tantala in Cmmm, +1.6% [010] uniaxial strain by PW91 => elastic strain energy 2.710 meV atom⁻¹, σ (uniaxial, tension positive) 4.038 GPa
Pt4Ni2Ge3 in Amm2 by DFT (LDA) => ΔEf -0.3 eV atom⁻¹
Al4PAs2Sb in Pm by DFT-PBEsol => lowest optical phonon frequency at Γ (imaginary shown as negative) 50.15 cm^-1
BiTaSe4, sheet, +0.5% uniaxial strain in its plane, at right angles to a shortest lattice vector by DFT-PBE => work function 5.5 eV
Ga2AlP3 in P3m1, +2% uniaxial strain along [0001] by DFT-PBEsol => ⟨ε⊥⟩ -0.376 %
Mg3Zn3TeS2Se3 in P31m by GLLB-SC => directional harmonic mean hole mass ⟨1/mh*⟩⁻¹ 0.451 m_0
Ti2Fe4SnC in P4/mmm, -2.4% biaxial strain parallel to (100) by DFT-r2SCAN => DOS at EF 0.052 states/eV per atom, elastic strain energy 17.79 meV atom⁻¹, mean biaxial stress (tension positive) -10.72 GPa
W2Se3Te in Pmn21 by DFT (LDA) => calculated electronic band gap 0.9 eV
RuNiAl2 in Fm-3m by PET-MAD-S 1.6 (machine-learned potential) => GH 110.5 GPa, VRH-averaged elastic modulus E 276.6 GPa, C11 297.2 GPa, C12 129.4 GPa, C44 132.9 GPa, VRH Poisson's ratio 0.251
WTaSi2 in P-6m2 by DFT (LDA) (remark: without LO-TO splitting) => highest Γ-point phonon frequency 432 cm^-1
TiS in P-6m2, +2% uniaxial strain along [0001] by DFT-r2SCAN => calculated electronic band gap 0.0 eV
InBPAs in Pmm2 by DFT-PBEsol => atomic volume 19 Å³ per atom